DFT results

amorphous phase of In-Ga-Zn-O with 2:2:1 cation stoichiometry, O atom (bonded to 3 In and 1 Zn at 2.04 to 2.43 Å), defect-free, quenched sample 6 by r2SCAN meta-GGA (remark: such values missed their lab check; a learned potential made the glass) -> quadrupole coupling C_Q of ¹⁷O 3.86 MHz, field-gradient asymmetry η 0.75
model 3 of the SiO2/Si(001) interface, O atom (bonded to 2 Si at 1.63 to 1.65 Å with an angle of 133°; 3.0 Å from the defect's centre; 1.4 Å into the amorphous SiO2 from the interface) at a Si dangling bond (backed by three Si, a centre of the Pb family) with P in place of the Si (charge 0; 0.8 Å into the Si from the interface) in a stack by HSE06 ΔSCF (remark: atoms' shifts narrowly missed their lab check; one small model of the interface) -> core-level O 1s binding-energy shift (relative to the same atom without the defect) 0.04 eV